MgCd3Nb4Bi4 (space group Amm2, #38) | r²SCAN | energy of formation 0.03 eV/atom
Co4Ga (space group I4/m, #87), -3.6% biaxial strain in the (001) plane | MACE-MPA-0 (machine-learned potential) | volume 11.1 Å³/atom
TaOsP (space group Pnma, #62) | r²SCAN | energy of formation -0.61 eV/atom
C4H4Cl2 (space group P-1, #2), at 4.5 GPa | HSE06+D3 | longest distance from H to its first shell of neighbours 1.081 Å | change in volume -23.07 %
NaBaLaBr6 (space group P3, #143), +0.5% biaxial strain in the (0001) plane | M08-HX | calculated smallest direct gap 7.167 eV
Sr3Fe2O4Br2 (space group I4/mmm), on the lattice of Sr3Fe2O4Cl2 | r²SCAN | mean distance to the nearest neighbour 2.364 Å | mean distance from the Br site to its 14 nearest neighbours 3.346 Å
CaB2S4 (space group I4/m, #87) | AFQMC | cohesive energy 4.734 eV/atom
Mg2TiO4 (magnesium orthotitanate) (space group P4122, #91) | HSEsol | calculated band gap 5.22 eV